Task: estimate the PBEsol result for anatase TiO2 with 1 Zn for Ti and 2 F for O in 16 formula units (lowest arrangement found, stress-free) (remark: the same calculation in r2SCAN+rVV10 missed its lab check; these methods wrongly put other TiO2 phases below rutile).
Answer: E − E_rutile -33.7 meV per formula unit

Q: What does ωB97M-V/SMD//B3LYP-D4 give for the second TS in the cleavage of the Si-N bond of Si(NH2)(OH)2-NHSiH3 by OH⁻ with N(CH3)4⁺ in water (cluster model of Si₃N₄) (3 further explicit waters, etchant at 1 mol/L, its parts already together, associative path; at this point: 2 H transfers)?
A: The WBI of the Si–N bond to the leaving group is 0.74, the IAO charge on the central Si atom is 1.78 e and the q_IAO(leaving N) is -1.18 e.

Q: What does HSE06 give for iron incorporated on the titanium sublattice in anatase TiO2 (M_tot = 3 μ_B at q = +1, M_tot = 4 μ_B at q = 0) (remark: the same atoms are lower as another defect; the host also self-traps holes; such energies were too low in their lab check)?
A: The vertical optical ionization energy, hole to the valence band, initial charge state +1 is 2.01 eV.

Task: estimate the r²SCAN result for vacancy-mediated migration of titanium in zirconium boride (ZrB2) (P6/mmm, no. 191) (on the Zr sublattice, in a pair with one Zr vacancy) (remark: not checked against measurements; may not be converged with the cell's size).
Answer: solute–vacancy binding enthalpy at 0 K (positive when the pair is bound) 0.06 eV

Q: What does PBEsol on r2SCAN geometries give for rhenium incorporated on the niobium sublattice in niobium silicide (NbSi2) (P6222, no. 180) (remark: not checked against measurements)?
A: The solution energy of Re relative to bulk Re and bulk Nb is 0.88 eV.

Q: What does PBEsol on rescaled r2SCAN geometries give for an unsupported (110) film with a thickness of 0.7 nm, made of Nb (Im-3m, no. 229) (3-atomic-layer slab, ordered O adsorption on the top side at a coverage of 6.4 × 10¹⁴ atoms/cm²) (remark: this method missed its lab check on elements' work functions)?
A: The WF (avg. of top and bottom faces) is 4.73 eV.

Q: What does ωB97M-V/SMD//B3LYP-D4 give for Si–Ge bond cleavage in SiH(GeH3)(OH)-GeH3 (a cluster model of SiGe) by NH2O⁻ in aqueous solution (3 extra explicit H2O, [etchant] = 1 M, associative pathway) (remark: this method missed its lab check; ωB97M-V's barriers for Ge and SiGe are far above those from measured etch rates)?
A: The overall free-energy barrier ΔG‡ (25 °C, largest climb from the reactants or any earlier minimum) is 37.2 kJ/mol and the log₁₀(k_TST/s⁻¹) per bond (25 °C, [etchant] = 1 M) is 6.3.

Task: estimate the r²SCAN result for interstitial H near the interface of HfSiO4 on Si(001) (0.6 Å into the Si from interface 1, the upper (001) face of Si against HfSiO4, bonded to 1 O at charge +1, bonded to 2 Hf at charge -1) (remark: one site in one model; shallow levels aren't counted; its depth differs with its charge).
Answer: charge state stable for all Fermi levels in the Si band gap 1 e

Q: What does HSE06-D3(BJ)//r2SCAN+rVV10 give for the ligand transfer F* + AlCl2(CH3) → Cl* + AlFCl(CH3), which hands Cl to a top Li atom (originally bonded to 5 F) on LiF(100) slab (surface area of 1.18 nm² per cell) (remark: r2SCAN+rVV10 missed its lab check on barriers; a higher saddle may lie on the way; a lower path may exist)?
A: The forward activation barrier starting from the adsorbed reactant is 0.92 eV, the energy of the TS referenced to the separated reactants is -0.98 eV, the energy barrier of the back reaction from the adsorbed products is 0.93 eV and the Ea,overall (largest rise from any state to a later one, incl. desorption) is 1.83 eV.

Q: What does HSE06 on r2SCAN geometries give for Zn2SnO4 (P4122) with Al at 3.1×10²¹ cm⁻³ on 12.5% of Zn sites (charge-neutral periodic doping, site bonded to 6 oxygen atoms, cell fixed to the undoped r2SCAN lattice, no spin-orbit interaction) (remark: this method missed its lab check)?
A: The m*_opt ∥ c (undoped host, rigid bands, same n) is 0.556 m0 and the optical effective mass for E ⊥ c (pure host, rigid bands, equal electron count) is 0.573 m0.

Task: estimate the r2SCAN with a full core hole result for an O atom (neighbours Zn at 1.90 Å (which has 4 O), In at 2.05 Å (5 O), In at 2.21 Å (4 O), In at 2.38 Å (6 O); 2.36 Å from the defect) at an O vacancy (charge 0; the missing O was bonded to 3 In; nearest metals In at 1.8 Å, In at 1.9 Å, In at 2.4 Å, Zn at 3.0 Å and In at 3.8 Å) in amorphous ternary oxide containing indium and zinc in a mole ratio of 5 to 1 (remark: such values missed their lab check; a learned potential made the glass).
Answer: O K-edge NEXAFS onset shift referenced to the same atom without the defect -0.48 eV and O K-edge absorption centroid shift relative to the same atom without the defect -0.35 eV

Task: estimate the HISS + one-dimensional multiphonon theory with HSE06 coupling result for nitrogen incorporated on the oxygen sublattice adjacent to a hydrogen interstitial defect in β-Ga2O3 (C2/m, no. 12) (3-fold Ga-coordinated O site, mean distance 1.91 Å, total magnetic moment 1 μB for q = +3 and 0 μB for q = +2, metastable configuration for q = +2) (remark: the pair isn't bound at some charges; other routes probably dominate; depends on where the coupling is taken; such values missed their lab check badly, and real capture can be far faster).
Answer: electron-capture cross section of the +3 charge state at room temperature, direct multiphonon process 2.5e-18 cm²

Q: What does ωB97X-D3(BJ) give for the gas-phase ligand-exchange reaction SiBr4 + TiCl4 → SiBr3Cl + TiBrCl3?
A: The ΔS_rxn at 298 K and 1 bar is 23.0 J/(mol K) and the reaction zero-point energy change ΔE_ZPE is 0.3 kJ/mol.

Task: estimate the HISS result for an O vacancy with 2 N in place of 2 O beside it near the interface of Al2O3 on GaN(0001) (0.8 Å into amorphous Al2O3 from interface 1 (Ga face, (0001), of GaN)) (remark: one site in one model; a metastable level in HSE06; the defect moves or rebonds away from this site; includes a wider rearrangement of the stack; the same calculation in HSE06 missed its lab check).
Answer: +1/0 trap level above the GaN valence band edge 1.04 eV

Task: estimate the r2SCAN+rVV10 on rescaled r2SCAN geometries result for nitrogen trapped by the aluminum vacancy in intermetallic Ni3Al (Pm-3m, no. 221) (N-Ni coordination number 5, one Ni leaves its site to form the antisite Ni_Al, incl. vacancy formation, μ_N from N2(g), μ_Al from the pure element) (remark: not checked against measurements; run without spin, though r2SCAN would give the crystal moments).
Answer: energy of solution ΔE_sol (ZPE not included) 3.15 eV and solution energy including r2SCAN zero-point energy 3.18 eV

Task: estimate the LAK on r2SCAN geometries result for an O atom (bonded to 3 Ga; 3.88 Å from the defect) at an O vacancy (charge 0; the missing O was bonded to 3 Ga; nearest metals Ga at 1.4 Å, Ga at 1.7 Å, Ga at 2.8 Å, Ga at 3.1 Å and Ga at 3.3 Å) in amorphous In-Ga oxide (In:Ga = 1:5) (remark: such values missed their lab check; a learned potential made the glass; includes a lasting rearrangement of the glass).
Answer: NQCC C_Q for ¹⁷O 5.80 MHz